First-principles data

## clean (0001) surface of cobalt, Si atom (in SiH2; bonded to 2 H, and to 3 Co of the surface) of the adsorbed product of the step SiH2Cl* → SiH2* + Cl* (earlier: SiH2Cl2 dissociates at its bond to Cl), coverage 1.19 per nm²
PBEsol ΔSCF on r2SCAN+rVV10 geometries results
remark: not checked against measurements; the product may have lower forms
core-level Si 2p3/2 binding-energy shift (relative to Si bonded to 2 H and 2 Cl in gaseous SiH2Cl2, after adding the adsorbate-free surface's work function): -4.28 eV

## monoclinic O2Zr, Tc at the Zr position, charge -3, spin 1, about C1 symmetry, nucleus: O with 3 Zr at 2.06 to 2.16 Å, 2.96 Å from the atom with the most spin
DFT-HSE06 results
remark: this charge is never the stable one; the ground state is unsure
net p spin on the atom (in its PAW sphere): 0.017 electrons

## cleavage of the Si-N bond in Si(NHSiH3)2F-NHSiH3 (Si3N4 cluster model) by aqueous HF in the presence of H3PO4, 3 further explicit waters, etchant at 1 mol/L, its parts already together, associative path
ωB97M-V/C-PCM//B3LYP-D4 results
remark: this method missed its lab check; no saddle was found, so a constrained structure stands in for it
Gibbs energy of the first transition state relative to the separated reactants (Si-F forms, 25 °C): 48.8 kJ/mol

## Sb-doped CdTe (F-43m, 2.3×10²⁰ cm⁻³, 1.56% of Te sites substituted), periodic array of neutral dopants, at the undoped r2SCAN+rVV10 lattice, no spin-orbit coupling
TASK on r2SCAN geometries results
remark: not checked against measurements; its carriers are neither clearly free nor bound; the valence band edge is ill-defined
shift on doping of the lowest level into which the valence band edge splits: -0.160 eV
spectral weight of the lowest level into which the valence band edge splits: 31 %
shift on doping of the second-lowest level into which the valence band edge splits: 0.131 eV
spectral weight of the second-lowest level into which the valence band edge splits: 68 %

## an O vacancy near the interface of amorphous La2O3 on amorphous HfO2, 4.9 Å into the amorphous La2O3 from interface 1, at a site bonded to 4 La
DFT-HSE06 results
remark: one site in one model; the glass itself may hold the carrier; this method missed its lab check; includes rebonding
vertical level above valence band of amorphous La2O3 (charge -2 to -1): 3.96 eV
relaxation energy after the vertical transition (charge -2 to -1): 0.61 eV
mass-weighted displacement ΔQ between the charge states (-1/-2): 5.9 amu^½ Å

## the reaction cyclo[CCCHCH(O)CH]* → CHCCCHCHO* on Rh(100)
optB88-vdW//rev-vdW-DF2 results
remark: the same calculation in rev-vdW-DF2 missed its lab check
activation barrier from the adsorbed reactant: 1.11 eV

## Si-O bond breaking by H2O, with assistance from H3PO4, in the water-solvated Si(OSiH3)(OH)F-OSiH3 cluster model of SiO2, 3 further explicit waters, etchant at 1 mol/L, associative path
ωB97M-V/C-PCM//B3LYP-D4 results
remark: this method missed its lab check
Gibbs energy of the third transition state relative to the separated reactants (H transfer, 25 °C): 59.1 kJ/mol

## interstitial H near the a-ZrO2/a-Al2O3 interface, 1.4 Å into the amorphous Al2O3 from interface 2, bonded to 1 O at charge +1, bonded to 1 Zr at charge -1
DFT-r2SCAN results
remark: one site in one model; includes a wider rearrangement of the stack; the H stays a proton, with its electrons on the stack's own atoms; its depth differs with its charge; the same calculation in HSE06 missed its lab check
effective correlation energy U (charge 0): -1.57 eV

## dissociation of adsorbed CH3NH into adsorbed CH3 and NH on the Al-terminated NiAl(100) surface
r2SCAN+rVV10//rev-vdW-DF2 results
remark: the same calculation in rev-vdW-DF2 missed its lab check
activation barrier from the adsorbed reactant: 2.31 eV

## C vacancy near the SiO2 interface on both polar faces of 4H-SiC (model 3), 3.2 Å into the 4H-SiC from interface 2, the C face, (000-1), of 4H-SiC against SiO2, at a site bonded to 4 Si, Fermi level at the VBM of 4H-SiC, against graphite
DFT-r2SCAN results
remark: one site in one model; includes a wider rearrangement of the stack; involves a charge that breaks a bond of the interface's own; not checked against measurements
formation energy (charge 0): 4.32 eV

## As2Se3 in the amorphous state, reaction Se-Se + H2 → Se-H + H-Se of one molecule with one Se-Se bond, at one 2.37 Å bond picked for a low product, with the attacked Se bonded to 1 Se and 1 As, and the leaving Se to 1 Se and 1 As at an angle of 97° to the bond, with the molecule beside it, before it reacts
r2SCAN+rVV10 results
remark: a learned potential made the glass
distance from the attacked Se to the leaving Se: 2.37 Å
distance from the attacked Se to the molecule's attacking H: 4.60 Å
distance from the molecule's attacking H to the transferred H: 0.75 Å
distance from the leaving Se to the transferred H: 4.11 Å

## adsorbate-free Al(111), reaction Pt(MeCp)Me3 → Pt(MeCp)Me2* + Me* (dissociative adsorption), 1.10 nm² cell
RPBE//r2SCAN+rVV10 results
remark: not checked against measurements; other bonds change too
reaction energy (from the separated reactants to the product): -1.15 eV

## Si–Cl bond-breaking reaction of Si(SiH3)3–Cl, a cluster model for Si following halogen-based etching, with OH⁻(aq), 1 further explicit water, etchant at 1 mol/L, direct path with no adduct
PBE0-D3(BJ)/SMD//B3LYP-D4 results
remark: this method missed its lab check; the change with temperature is unreliable; rough, as its top isn't a saddle; with so few waters the barrier may be far off
log10 of the Eyring rate per bond in s⁻¹ (80 °C, 1 mol/L of etchant): 6.7

## initially bare Si(100), with buckled dimers (p(2×2)), then modified (added H: 1.7 per nm²), recoil ejection of SiH from the surface, kick along the outward normal to the group SiH as a whole, which has 3 Si-Si bonds to the surface and whose Si lies 1.38 Å below the highest atom, 1.18 nm² cell at 0 K, one trajectory after a recoil of 9.505 eV
r2SCAN molecular dynamics results
rise of the SiH (at 6.91 fs): 0.54 Å
rise of the SiH (at 14.36 fs): 1.06 Å
rise of the SiH (at 23.42 fs): 1.58 Å
rise of the SiH (at 32.84 fs): 2.03 Å
rise of the SiH (at 44.25 fs): 2.50 Å
rise of the SiH (at 58.58 fs): 3.02 Å

## clean (110) surface of molybdenum, band of the Ti-Cl stretch of Cl bonded to Mo and Ti (one mode per cell) at the reacting site before the step TiCl2* → TiCl* + Cl* (earlier: TiCl4 dissociates at its bond to Cl, then the fragment gives Cl to the face), 1.1 nm² cell
r2SCAN+rVV10 results
remark: not checked against measurements
infrared intensity (per cell, field normal to the surface): 1.9 km/mol

## SiC (4H polytype, (0001) surface, each top Si singly H-terminated), etch step (*C)Si(OH)3 + H2O(g) → *CH + Si(OH)4(g) (H2O breaking the last Si-C back bond; once the site has reacted with 2 H2O), 0.98 nm² cell
r2SCAN+rVV10 results
remark: on the hexagonally stacked one of this polytype's two terraces
zero-point correction to the activation barrier (from the adsorbed state): 0.01 eV
zero-point correction to the transition-state energy (relative to the separated reactants): 0.12 eV
zero-point correction to the adsorption energy before reaction: 0.11 eV

## bare rutile GeO2(110) slab, etch step *GeBr2 + HBr(g) → *GeBr2-Br + H (on 1 O) (HBr splitting its H-Br bond; once the site has reacted with 2 HBr), 1.07 nm² cell
r2SCAN+rVV10 results
remark: sensitive to the slab's thickness; charges from the smooth valence density
total Bader charge of the atoms that came from the gas (at the transition state): 0.05 e

## amorphous InGaZnO4 (cooled at 270 K/ps), O atom (neighbours Ga at 1.87 Å (which has 4 O), Zn at 1.99 Å (5 O), Zn at 2.03 Å (4 O), In at 2.29 Å (5 O)), defect-free, quenched sample 8, rearranged to a lower form, 1 eV broadening, energy scale calibrated to ZnO's measured peak
LAK with a full core hole on r2SCAN geometries results
remark: not checked against measurements; a learned potential made the glass
peak cross-section of the O K-edge absorption (1st of 3 peaks): 0.83 Mb
peak cross-section of the O K-edge absorption (2nd of 3 peaks): 0.90 Mb
peak cross-section of the O K-edge absorption (3rd of 3 peaks): 0.37 Mb

## Cl substituting for Si at the coincidence interface of Pnma NiSi(010) with Ta-terminated WC-type TaN(0001), one solute atom per 1.42 nm², matched at 5:19 surface cells, rotated by 7.4°, TaN strained by 3.5% and -3%
DFT-PBEsol results
remark: not checked against measurements; an idealized interface, with no sites tried inside the TaN
segregation energy from a substitutional site in bulk NiSi (negative if bound) (most stable site): -1.42 eV

## GeSe in the amorphous state, reaction Ge-Ge + H2S → Ge-SH + H-Ge of one molecule with one Ge-Ge bond, at one 2.6 Å bond picked for a low transition state, with the attacked Ge bonded to 2 Se and 1 Ge, and the leaving Ge to 2 Se and 2 Ge at angles of 103°, 110° and 127° to the bond
PBE0-D3(BJ) on r2SCAN+rVV10 geometries results
remark: barely checked against measurements; a learned potential made the glass; other bonds change too; probably about 0.2 eV too low, to judge by coupled cluster on molecules; includes a lasting rearrangement of the glass
transition-state energy (relative to the free gas and the empty glass): 0.76 eV

## bare Cu2O(111), C atom (in C5H8N2; bonded to 3 H and N; one of 2 alike) of reacted 1,3-dimethylimidazol-2-ylidene (turned into C5H8N2O (with O from the slab, with no bond to the surface)), coverage 0.81 per nm²
PBEsol ΔSCF on r2SCAN+rVV10 geometries results
remark: its lab check passed, but had no case like this; another termination may be more stable; the surface is metastable, as it has a lower form; includes a rearrangement of the slab; other products may be lower
core-level C 1s binding energy (from the vacuum level of the adsorbate-free surface, calibrated to one measured line): 291.65 eV

## C-type Dy2O3, Pd in an interstitial position
r2SCAN with HSE06 band edges results
remark: a lower state may be missing
zero phonon line (hole capture at charge 0): 2.85 eV
relaxation energy (hole capture at charge 0): 1.68 eV
emission width at 300 K (hole capture at charge 0): 0.73 eV

## wurtzite AlN, S at the N position complexed with Hf at the Al position, charge +1, spin 1/2, about Cs symmetry, nucleus: N with 3 Al at 1.86 to 1.88 Å and 1 Hf at 2.11 Å, 2.11 Å from the atom with the most spin
PBEsol on HSE06 geometries results
isotropic ¹⁴N hyperfine coupling a: -1.24 MHz
axial ¹⁴N hyperfine coupling b (A∥ = a + 2b): 2.06 MHz
quadrupole coupling eQVzz/h of ¹⁴N: -0.63 MHz
net spin on the atom (in its Voronoi cell): 0.054 electrons

## hexagonal La2O3, Ge at the La position, net spin 0 μB at charge -1 and 1 μB at charge -2
DFT-r2SCAN results
remark: one charge is never the lowest (negative U)
mass-weighted displacement ΔQ between the charge states (-1/-2): 7.45 amu^½ Å
largest displacement of an atom between the charge states (-1/-2): 0.83 Å

## HfO4Zr [Pc], Co at the Hf position, polar orthorhombic phase, Hf and Zr in alternate (001) planes, charge -3, spin 1, about C1 symmetry, nucleus: O with 2 Zr at 1.97 to 2.04 Å, 1 Co at 2.02 Å and 1 Hf at 2.88 Å, 2.02 Å from the atom with the most spin
DFT-HSE06 results
remark: the sign means little, as η is near 1
quadrupole coupling eQVzz/h of ¹⁷O: -1.59 MHz
field-gradient asymmetry η: 0.91

## α-cristobalite SiO2(101) with 4.9 single silanols per nm², band of the bend of CH bonded to two C and Ir (mixed with the Si-O stretch of OH bonded to Si; the 3rd highest in wavenumber of 5 such; one mode per cell) at the reacting site after the step O-H* + Ir(MeCp)(chd) → O-Ir(chd)* + MeCpH (chd = 1,3-cyclohexadiene), 1.6 nm² cell
DFT-PBEsol results
remark: not checked against measurements; the product may have lower forms
infrared intensity (per cell, field normal to the surface): 120 km/mol

## tetragonal IrO2 [P42/mnm], Ga interstitial migration
DFT-r2SCAN results
Bader charge of Ga (in the lowest state): 1.85 e
magnetic moment of Ga (in the lowest state): 0 μB
relaxation volume (in the lowest state): 14.3 Å³
shortest Ga-O distance (in the lowest state): 1.88 Å

## interstitial H in amorphous In-Ga-Sn-Zn oxide (In:Ga:Sn:Zn = 2:1:1:2), 145-atom sample no. 1, Fermi level at the conduction band minimum, against ½H2
HSE06 (relaxed in HSE06) results
remark: a learned potential made the glass; the activation energy is too high, to judge by measurements on In-Ga-Zn oxides
lowest formation energy plus long-range migration barrier (charge +1): 0.38 eV

## adsorbate-free Ge(100) reconstructed p(2×2) with buckled dimers, reaction Ta(NMe2)5 → Ta(NMe2)4* + NMe2* (dissociative adsorption), 1.28 nm² cell
r2SCAN+rVV10 results
remark: not checked against measurements
adsorption energy before reaction (negative if bound): -1.38 eV
reaction energy (from the separated reactants to the product): -1.91 eV
reaction energy (from the separated reactants to the product, at the best site found): -2.11 eV

## monoclinic HfO2 [P21/c], C on O's site next to La on Hf's site, charge 0, at a 4-fold site of O, C1 symmetry, local vibrational mode: the highest of 2, mainly a stretch of O-C
PBEsol at r2SCAN's lattice results
remark: its lab check passed, but had no case like this
harmonic wavenumber: 1028 cm-1

## Si0.5Ge0.5(100)-(2×1):H with one H per dimer atom, O atom (in CH3O; bonded to C, and to Si of the surface) of reacted HCHO (turned into CH3O (with H from the slab, on Si)), coverage 0.82 per nm²
PBEsol ΔSCF on r2SCAN+rVV10 geometries results
remark: not checked against measurements; one random arrangement of the alloy; other products may be lower
core-level O 1s binding-energy shift (relative to O bonded to C in gaseous HCHO): -3.14 eV

## wurtzite GaN [P63mc], interstitial Mo, charge +3, spin 3/2, about Cs symmetry, nucleus: Ga with 4 N at 1.93 to 2.00 Å, 3.68 Å from the atom with the most spin, mean of 2 alike
DD-PBE0 on HSE06 geometries results
remark: the isotropic part lacks core polarization
isotropic ⁶⁹Ga hyperfine coupling a: 16.7 MHz
axial ⁶⁹Ga hyperfine coupling b (A∥ = a + 2b): 1.46 MHz